| Compound | Symmetry | Case | Functional | Result |
|---|---|---|---|---|
| CdPb₅S₆ | #12 | (010) slab, t_film = 18.5 Å | r2SCAN+rVV10 | theoretical smallest direct gap 0.876 eV |
| HfSe₄Te | #12 | freestanding sheet, number of layers: 1 | HSE03+SOC | theoretical smallest direct gap 1.243 eV; hole mass (harmonic mean over directions) 0.264 m_e |
| In2Ga2PSb3 | P3m1 | (11-20) surface, 10.8 Å film | DFT (r2SCAN) | theoretical smallest direct gap 1.083 eV |
| As₃Ga₂In | #20 | (110) slab, t_film = 16.5 Å | DFT-PBEsol | theoretical smallest direct gap 0.940 eV |
| B₂O₆U | #15 | freestanding sheet, number of layers: 1 | EV93 | theoretical smallest direct gap 2.587 eV |
| Br₂Cl₄Cs₂Te | #139 | (100) slab, t_film = 15.1 Å | HISS | theoretical smallest direct gap 3.593 eV |
| CdO₃Sr₂ | #71 | - | OFR2 | theoretical smallest direct gap 2.251 eV |
| Br₆SnZr | #148 | (112̄0) slab, t_film = 17.1 Å | DFT-PBEsol | theoretical smallest direct gap 1.692 eV |
| Al₂AsP | #31 | (100) slab, t_film = 9.8 Å | PBEsol+D3(BJ) | theoretical smallest direct gap 1.866 eV |
| AlInSe₂ | #15 | (001) slab, t_film = 9.8 Å | HISS | theoretical smallest direct gap 2.225 eV |
| Al₂Ga₂NP₃ | #8 | - | HISS | theoretical smallest direct gap 1.663 eV |
| Ca3VN3 | Cmcm | - | HISS | theoretical smallest direct gap 2.351 eV |